[rVV10] 2H-tantalum diselenide, +1.6% uniaxial strain along [1-100], other dimensions held: lowest optical phonon frequency at Γ (imaginary shown as negative) = 15.05 cm^-1
[DFT (PBEsol)] monoclinic La6SbPSe4 [C2/m, monoclinic]: Debye temperature from elastic constants = 264.5 K
[HSE06 hybrid DFT] MgNb2Ni3 [P4/mmm]: average DOS within approximately ±0.2 eV of the Fermi level = 0.459 states/eV per atom
[r2SCAN meta-GGA] trigonal Pb3Sn3S2Se4 [P-3m1, trigonal], +2.25% uniaxial strain along [1-100], other dimensions held (remark: without LO-TO splitting): highest-frequency Γ mode without LO–TO splitting = 222 cm^-1
[TM] Al4PN3 [Pm-3m]: electron effective mass m* = 0.26 m₀
[DFT (PBEsol)] rhombohedral KBiTe2 [R3m, rhombohedral]: lowest optical phonon frequency at Γ (imaginary shown as negative) = 67.18 cm^-1, average κL at 300 K = 1.416 W/m-K, lattice thermal conductivity perpendicular to the c axis at 300 K = 1.573 W/m-K, average lattice thermal conductivity of the isotopically pure crystal at 300 K = 1.426 W/m-K
[r2SCAN meta-GGA] tetragonal TiPt3 [I4/mmm, tetragonal]: ρ(300 K) = 19.9 μΩ-cm
[DFT-LDA] rhombohedral Ru2CoAl4 [R-3m, rhombohedral]: average DOS within approximately ±0.2 eV of the Fermi level = 0.498 states/eV per atom
[DFT (PBEsol)] Al6AsSb5 [P3m1]: volume per atom = 28.1 Å³/atom
[r2SCAN-L] Nb5Cr [Cmmm]: average DOS within approximately ±0.2 eV of the Fermi level = 1.322 states/eV per atom
[HSE06 hybrid DFT] rhombohedral W2NiAl3 [R-3m, rhombohedral]: average DOS within approximately ±0.2 eV of the Fermi level = 0.296 states/eV per atom
[LC-ωPBE] tetragonal Li2TlAsSe4 [I-42m, tetragonal]: calculated min. direct gap = 6.255 eV
[optB88-vdW] rhombohedral La2PtTe [R-3m, rhombohedral]: average DOS within approximately ±0.2 eV of the Fermi level = 0.612 states/eV per atom, ⟨vF⟩ = 2.889 10⁵ m/s
[OFR2] monoclinic Y2SbSe [C2/m, monoclinic]: average DOS within approximately ±0.4 eV of the Fermi level = 0.378 states/eV per atom
[r2SCAN meta-GGA] SrCaS4 [P2/c]: electron effective mass m* = 0.69 m₀
[DFT (PBEsol)] rhombohedral Na3MnH6 [R-3, rhombohedral]: volume per atom = 10.5 Å³/atom
[r2SCAN meta-GGA] tetragonal Cu2SiO4 [I-42d, tetragonal], -0.8% biaxial strain in the (001) plane (remark: without LO-TO splitting): highest-frequency Γ mode without LO–TO splitting = 895 cm^-1
[r2SCAN meta-GGA] hexagonal TiCoSi [P6_3mc, hexagonal]: volume per atom = 13.1 Å³/atom
[DFT (PBEsol)] orthorhombic VHf2NbC4 [Pmmm, orthorhombic]: Debye temperature from elastic constants = 654.8 K
[r2SCAN meta-GGA] tetragonal Zn5S4Te [I-4m2, tetragonal]: calculated energy band gap = 1.55 eV
[DFT (PBEsol)] trigonal Ti3PtZn2 [P-3m1, trigonal]: volume per atom = 15.1 Å³/atom
[HSE06 hybrid DFT] cubic MgInGa4S8 [F-43m, cubic]: volume per atom = 20.0 Å³/atom
[SOGGA] cubic Ca6Mg2O [Fm-3m, cubic]: volume per atom = 29.0 Å³/atom
[r2SCAN meta-GGA] tetragonal CaCu3Si [I4mm, tetragonal], on the lattice of CaPt3Si: mean nearest-neighbour distance = 2.561 Å, average first-shell bond length around the Cu site = 2.421 Å
[r2SCAN meta-GGA] cubic Pd2NiSn [Fm-3m, cubic], on the lattice of Pd2AgSn: average DOS within approximately ±0.2 eV of the Fermi level = 0.775 states/eV per atom, ⟨vF⟩ = 4.468 10⁵ m/s, degree of spin polarisation around EF = -41.58 %, largest atomic spin magnetic moment = 0.537 Bohr magnetons
[HSE06 hybrid DFT] monoclinic CsKWO2F4 [Cm, monoclinic], +3% biaxial strain in the (001) plane: calculated energy band gap = 4.77 eV
[DFT (PBEsol)] ScPtSn [P63mc]: polarization-averaged intraband plasma energy = 4.261 eV, basal-plane Drude plasma energy ħω_p = 4.018 eV, c-axis unscreened plasma energy = 4.709 eV, ρ0λ averaged over transport directions = 13.23 10⁻¹⁶ Ω m², in-plane ρλ product = 15.86 10⁻¹⁶ Ω m², (ρλ)_c = 9.937 10⁻¹⁶ Ω m²
[HSE12] tetragonal InGa3P2As2 [P-4m2, tetragonal]: calculated min. direct gap = 1.789 eV
[GW (G0W0@HSE06)] monoclinic Sb4SeTe5 [C2/m, monoclinic]: calculated energy band gap = 0.26 eV
[HSE06 hybrid DFT] La3ZnIn2 [P4/mmm]: average DOS within approximately ±0.4 eV of the Fermi level = 0.637 states/eV per atom
[r2SCAN meta-GGA] orthorhombic In5P4Sb [Imm2, orthorhombic], -2.4% biaxial strain in the (100) plane: lowest optical phonon frequency at Γ (imaginary shown as negative) = 41.48 cm^-1
[HSE06 hybrid DFT] tetragonal Sc3Cu2Zn [P4/mmm, tetragonal], +1% uniaxial strain along [110]: lowest optical phonon frequency at Γ (imaginary shown as negative) = 102.0 cm^-1